| Formula | Symmetry | System | Theory | Remark | Result |
|---|---|---|---|---|---|
| amorphous In2O3 (a-In2O3) | - | H atom (of a hydroxyl; nearest O at 0.972 and 2.46 Å; its O has In at 2.21 Å (which has 5 O), In at 2.22 Å (5 O), In at 2.28 Å (5 O)) at an O vacancy holding two H (charge +2; as one H on metal and a hydroxyl; the missing O was bonded to 4 In; nearest metals In at 2.1 Å, In at 2.5 Å, In at 2.8 Å, In at 2.9 Å and In at 3.5 Å) | HSE06 on r2SCAN geometries | such values missed their lab check, which had only other elements; a learned potential made the glass | quadrupole coupling C_Q of ²H 0.285 MHz; field-gradient asymmetry η 0.00 |
| amorphous indium gallium oxide with an atomic In:Ga ratio of 1:1 | - | In atom (bonded to 6 O; 3.68 Å from the defect) at an O vacancy holding one H (charge -1; as H on metal; the missing O was bonded to 2 In and 1 Ga; nearest metals In at 1.8 Å, In at 2.1 Å, Ga at 2.1 Å, In at 3.7 Å and Ga at 3.7 Å) | LAK on r2SCAN geometries | such values missed their lab check, which had only other elements; a learned potential made the glass; metals trap two of the electrons, and in HSE06 such forms are almost never as stable as charge +1 | quadrupole coupling C_Q of ¹¹⁵In -150 MHz |
| gaseous CuCp(C2H4) | - | name: (cyclopentadienyl)(ethylene)copper | binary-encounter-Bethe (BEB) theory on Hartree-Fock orbitals with an ωB97M-V threshold | not checked against measurements; Hartree-Fock's electronic state may differ from DFT's | total electron-impact ionization cross section at 50 eV 16.0 Å²; total electron-impact ionization cross section at 70 eV 17.5 Å²; total electron-impact ionization cross section at 100 eV 17.6 Å²; total electron-impact ionization cross section at 200 eV 15.0 Å²; total electron-impact ionization cross section at 500 eV 9.45 Å²; total electron-impact ionization cross section at 1000 eV 5.93 Å² |
| 3C-SiC (F-43m) with N on 0.926% of the C sites (4.5×10²⁰ cm⁻³) | - | periodic array of neutral dopants, at the undoped r2SCAN lattice, no spin-orbit coupling | LAK on r2SCAN geometries | not checked against measurements | Fermi level above the conduction band edge (undoped host with as many electrons in rigid bands) 0.295 eV; density of states at the Fermi level (undoped host with as many electrons in rigid bands) 2.4e+21 per eV per cm³ |
| Ru | P63/mmc | interstitial H at the I2 stacking fault on (0001) | RPBE on r2SCAN geometries | not checked against measurements | segregation energy (on the lowest site in the fault, negative if bound) -0.166 eV |
| gaseous SnCl3(OtBu) | - | name: (tert-butoxo)trichlorotin | ωB97X-D3(BJ) | - | Sn-Cl distance (center to ligand) 2.287 Å; Sn-O distance 1.918 Å; smallest Cl-Sn-Cl angle 108 degrees; largest Cl-Sn-Cl angle 109 degrees; smallest Cl-Sn-O angle 106 degrees; largest Cl-Sn-O angle 114 degrees |
| reaction Ni(Me-amd)* + H* → Ni* + HMe-amd* on Si-terminated NiSi2(111) | - | HMe-amd: N,N'-dimethylacetamidine, Me-amd: N,N'-dimethylacetamidinate | RPBE//rev-vdW-DF2 | - | activation barrier from the separately adsorbed reactants 1.57 eV |
| TiO2:La (rutile, 2 La_Ti + 1 V_O in 8 f.u.) | - | lowest-energy ordering identified, epitaxial (110) film strained biaxially by 0%, P1, parent rutile axes with a ≤ b | PBEsol | not checked against measurements; the rutile cell is partly reconstructed; for one orientation of the dopants | lattice constant a 5.105 Å; lattice constant b 5.124 Å; lattice constant c 3.043 Å; volume per formula unit 38.57 Å³; largest deviation of a cell angle from 90° 13.5 degrees |